compound  symmetry  functional  result
CoIn2  C2/c  RPBE  calculated band gap 0.00 eV
Mn5ZnO8 (manganese zinc oxide)  F-43m  PBEsol  atomic volume 9.7 A^3/atom